Task: estimate the DD-r²SCAN result for vanadium (V, which isn't a vacancy) on Y's site in cubic Y2O3 (space group Ia-3) (on the Y site with 6 O neighbours at a mean 2.28 Å, net spin 1 μB at charge +1 and 2 μB at charge 0) (remark: such values missed their lab check).
Answer: emission linewidth at 0 K for electron capture by the +1 charge state 0.68 eV

Task: estimate the r²SCAN ΔSCF on HSE06 geometries result for an N atom (bonded to 4 Ga at 1.93 to 1.97 Å; 3.2 Å from the defect's centre; 4.2 Å into the GaN from the interface at the Ga face (0001) of GaN) at an N vacancy (charge +1; 4.2 Å into the GaN from the interface at the Ga face (0001) of GaN) in a stack of epitaxial Al₀.₂₅Ga₀.₇₅N constrained to the in-plane lattice of its GaN(0001) substrate (remark: atoms' shifts narrowly missed their lab check; one small model of the interface; the alloy is an ordered stand-in).
Answer: N 1s core-level shift (CLS) referenced to the same atom in the defect-free cell 0.38 eV

Q: What does RPBE give for trigonal Pd₂Al₃ (space group P3̄m1, No. 164) (D5₁₃, shear plane (101̄1), shear direction [1̄21̄0], other five stress components held at zero) (remark: the indices depend on the axes' setting, which may be turned 180° about c from the usual one)?
A: The shear force per unit deformed area at 21% shear strain is 10.8 GPa.

Q: What does r²SCAN ΔSCF give for Al_La-Zr_La in hexagonal lanthanum oxide (space group P3̄m1, No. 164) (charge +1, atom: Zr with 6 O at 2.11 to 2.22 Å, part of the defect) (remark: such values missed their lab check, which had only other elements)?
A: The Zr 3d core-level shift with respect to Zr_La in the +1 charge state is 0.00 eV, the initial-state term of ΔEB(Zr 3d) (reference: Zr on the La site, defect charge +1) is -0.10 eV and the core-hole screening contribution to the Zr 3d binding-energy shift with respect to substitutional Zr_La with charge +1 is 0.10 eV.

Task: estimate the r²SCAN ΔSCF result for an O atom (neighbours Zn at 1.89 Å (which has 4 O), In at 2.06 Å (4 O), In at 2.30 Å (6 O), Zn at 2.43 Å (5 O)) in In-Zn-O in the amorphous phase (In:Zn at. ratio 1:3) (melt-quench model no. 7, without defects) (remark: not checked against measurements; a learned potential made the glass).
Answer: O 1s core-level binding energy shift relative to the O average in the defect-free film -0.11 eV

Task: estimate the r²SCAN+rVV10 result for the band of the Si-O stretch of OH bonded to Si (mixed with the bend of OH bonded to Si; motion of the slab's own bonds; 5 modes per cell) at the reacting site after the step O-H* + HfCl4 → O-HfCl3* + HCl on OH-modified Si(111) with one Si–OH bond at every surface Si atom (in-plane cell area of 1.2 nm²) (remark: an idealized termination; the product may have lower forms).
Answer: intensity-weighted band center in the harmonic approximation 817 1/cm and harmonic frequency with H replaced by D 841 1/cm

Task: estimate the LAK with a full core hole on r²SCAN geometries result for an O atom (neighbours In at 2.18 Å (which has 5 O), In at 2.26 Å (5 O), In at 2.31 Å (6 O), In at 2.35 Å (5 O); 2.15 Å from the defect) at an O vacancy (charge +2; the missing O was bonded to 2 In and 1 Zn; nearest metals Zn at 1.9 Å, In at 1.9 Å, In at 2.3 Å, In at 3.1 Å and In at 3.2 Å) in amorphous multicomponent oxide with In, Ga and Zn cations in a mole ratio of 4:1:1 (1 eV broadening, energies calibrated against the measured ZnO peak) (remark: such values missed their lab check; a learned potential made the glass).
Answer: leading-edge position of the O K-edge XAS at σ_abs = 0.25 Mb 530.83 eV, O K-edge absorption centroid position in the 528–548 eV window 537.91 eV, O K-edge XAS peak position (1st of 2 peaks) 532.2 eV and O K-edge photoabsorption peak location (no. 2 of 2) 539.5 eV

Q: What does r²SCAN on HSE06 geometries give for Ca_Hf-S_O in baddeleyite-type hafnium oxide (charge +1, spin 1/2, on the O site with 3 Hf at a mean 2.08 Å, about C1 symmetry, nucleus: O with 1 S at 1.64 Å, 2 Hf at 2.19 to 2.26 Å and 1 Ca at 2.38 Å, 1.64 Å from the atom with the most spin) (remark: this charge is never the stable one)?
A: The electric quadrupole interaction constant eQV_zz/h of O-17 is -8.16 MHz and the net spin within the atom's Voronoi cell is 0.144 electrons.

Q: What does r²SCAN+rVV10 give for non-polar orthorhombic (Pbcn) HfO2 with La on 6.25% of the cation sites and compensating vacancies on 1.56% of the O sites, with the dopants filling adjacent cation planes in turn, normal to the polar phase's b axis (no external stress, supercell composition Hf₃₀La₂O₆₃) (remark: not checked against measurements)?
A: The shortest pseudocubic lattice parameter is 4.970 Å, the intermediate pseudo-cubic cell parameter is 5.205 Å and the longest pseudocubic axis is 5.625 Å.

Task: estimate the RPBE result for a Si dangling bond (backed by three C) near the interface of Al2O3 on 4H-SiC(0001) (0.9 Å into the 4H-SiC from interface 1, the Si face, (0001), of 4H-SiC against Al2O3, total charge 0, reaction: Si• + H2 → Si-H + H) (remark: one path at one site in one model; the same calculation in HSE06 missed its lab check).
Answer: reaction energy ΔEr with non-interacting reactants and non-interacting products 1.08 eV

Q: What does transition-state theory with Eckart tunneling on ωB97M-V//ωB97X-D3(BJ) give for the gas-phase reaction MoO₂F₂ + HN(CH₃)₂ → MoO₂(N(CH₃)₂)F + HF (remark: this method missed its lab check on rates)?
A: The log10 of the per-collision reaction probability at 100 °C in the high-pressure limit is -9.1, the log10 of the per-collision reaction probability at 200 °C in the high-pressure limit is -8.3, the log10 of the per-collision reaction probability at 300 °C in the high-pressure limit is -7.8 and the log10 of the per-collision reaction probability at 400 °C in the high-pressure limit is -7.4.

Q: What does r²SCAN+rVV10 give for one Xe atom in GeS₂ in the amorphous state (at rest in the lowest-energy site of one cell, centered 3.71 Å from the nearest atom of the pristine glass, shortest contact Xe–S 3.74 Å) (remark: a learned potential made the glass)?
A: The highest harmonic frequency from the guest-only partial Hessian is 40 1/cm, the 2nd highest harmonic normal-mode frequency of the gas species with the glass network fixed is 30 1/cm and the guest harm. vib. freq. (3rd highest, glass fixed) is 20 1/cm.